crystal, space group, theory, magnetic moment per atom [μB per atom]
TaBiAg2O6, "R-3, no. 148", r2SCAN+rVV10, 0.0
AlLa, "Cmcm, no. 63", GGA-PBE, 0.0
TlH4F5, I41/a, r2SCAN+rVV10, 0.0
Mo3BaP3, "P6_3/m, no. 176", GGA-PBE, 0.0
PtTe, "R-3m, no. 166", r2SCAN+D4, 0.0
GaAgGeS4, "I-4, no. 82", r2SCAN+rVV10, 0.0
In4Pt6B, "R-3m, no. 166", r²SCAN, 0.0
Cu2Pd2CsAs2, "P6_3/mmc, no. 194", r²SCAN, 0.0
Eu2O2Te, "I4/mmm, no. 139", r²SCAN, 2.4
Al4PtCaSi2, "P4/mmm, no. 123", r²SCAN, 0.0
AuPdRa2, "Fm-3m, no. 225", r²SCAN, 0.0
NaKSO4, "P-3m1, no. 164", r²SCAN, 0.0